Computed values

tetragonal Co2 Ti3 W1 (space group P4/mmm), (101) facet, 11.5 Å thin film; EAM (force field); surface energy 2.0 J/m²